Computed values

crystal & case & functional & nearest-neighbour Gd–O distance, charge state +1 [Å] & Gd dopant offset from the lattice site at q = +1 [Å] & nearest-neighbour Gd–O distance, charge state -1 [Å] & Gd dopant offset from the lattice site at q = -1 [Å] \\
\hline
orthorhombic PZO & Gd replacing Pb, Wyckoff position 4h, coordinated by 8 O at 2.73 Å on average & r2SCAN & 2.38 & 0.09 & 2.27 & 0.09 \\